{"formula": "HfZrO4", "sg": "Pc", "case": "Ga on Hf's site next to W on Hf's site, polar orthorhombic phase, Hf and Zr in alternate (001) planes, charge -1, spin 1, about C1 symmetry, nucleus: W with 7 O at 1.99 to 2.30 Å, part of the defect and with the most spin", "xc": "HSE06 hybrid DFT", "remark": "transition-metal guests' couplings missed their lab check; the orbital term is left out, and may be large; the isotropic part lacks core polarization; in a test radical the isotropic part was over 25% off the all-electron value", "axial part b of the tungsten-183 hyperfine interaction (A∥ = a_iso + 2b) [MHz]": 9.77}